Within HISS, interstitial nitrogen near the interface of SiO2 on Si3N4 (distance to interface 1 = 5.9 Å, in a-Si3N4, CN(Si) = 3 at q = +1, CN(Si) = 3 at q = -1) (remark: one site in one model; the defect moves or rebonds away from this site; the same calculation in HSE06 missed its lab check) is found to have an Et − Ev (+1/0), a-Si3N4 of 1.21 eV.

V_N defect in the interface region of a-Al2O3 on a-Si3N4 (site in the amorphous Si3N4 film, 3.1 Å off interface 2, CN = 3 (Si)) was studied in HSE06 (remark: one site in one model; a metastable level; this method missed its lab check), where its Et − Ev (0/-1), a-Si3N4 equals 2.26 eV, its trap depth below the conduction band of amorphous Si3N4, 0/-1 transition equals 2.18 eV, its Et − Ev (0/-1), a-Al2O3 equals 4.39 eV and its trap depth below the conduction band of amorphous Al2O3, 0/-1 transition equals 1.04 eV.